1. F-terminated m-HfO2(-111) (18.3 F nm⁻²), reaction Hf* + F* + Al(CH3)3(g) → Hf(CH3)* + AlF(CH3)2(g) at a top Hf atom (originally bonded to already come out onto the surface, 6.3 Å from its site, and has 6 F), restructured surface, 1.31 nm² supercell: r²SCAN+rVV10 (remark: not checked against measurements; the surface has many rebuilt forms, and lower ones may exist; the surface is metastable, as it has a lower form) reaction energy of the ligand uptake step 0.24 eV
2. β-ZrF4 (100) surface, reaction ZrI2* + F* + SiI4(g) → ZrI3* + SiFI3(g) at a top Zr atom (originally bonded to 6 F), simulation cell with a 1.54 nm² cross-section parallel to the surface: HSE06-D3(BJ)//r²SCAN+rVV10 (remark: not checked against measurements) reaction energy of the ligand uptake step 0.71 eV
3. amorphous AlF3, reaction Al* + F* + HCl(g) → AlCl* + HF(g) at a top Al atom (originally bonded to 5 F), simulation cell with a 1.39 nm² cross-section parallel to the surface: RPBE//r²SCAN+rVV10 (remark: not checked against measurements; one site of one small amorphous model) reaction energy of the ligand uptake step 0.33 eV
4. clean a-Al2O3, reaction AlCl3(CO)* + CO(g) → AlCl3(CO)2* at a top Al atom (originally bonded to 3 O), simulation cell with a 1.11 nm² cross-section parallel to the surface: r²SCAN+rVV10 (remark: not checked against measurements; a state may be metastable; one patch of a glass that a learned potential made) reaction energy of the ligand uptake step -0.09 eV